According to rVV10, a nanosheet of Pt2S3Se (space group Cm) (2 layers) has a cleavage energy Ecl of 0.53 J/m2.
At the GGA-PBEsol level, Co substituting for Sn in rock-salt SnSe (space group Fm-3m) (12.5% Co) (remark: doubtful: the moment doesn't fit the electron count, so bands are partly filled on this k-mesh) shows a net spin magnetic moment per cell of 2.775 μB and a largest local spin magnetic moment μ_spin of 1.944 μB.